Computed values

| Formula | Case | Method | Remark | Quadrupole interaction constant C_Q of the ⁷¹Ga nucleus [MHz] |
|---|---|---|---|---|
| non-crystalline InGaZnO₄ formed by cooling at 3 kelvin per picosecond | Ga atom (bonded to 4 O; 3.52 Å from the defect) at an O vacancy (charge +2; the missing O was bonded to 1 In, 1 Ga and 2 Zn; nearest metals Zn at 2.2 Å, In at 2.5 Å, Ga at 2.7 Å, Zn at 3.0 Å and In at 3.5 Å) | HSE06 on r2SCAN geometries | such values missed their lab check; a learned potential made the glass; includes a lasting rearrangement of the glass | 22.0 |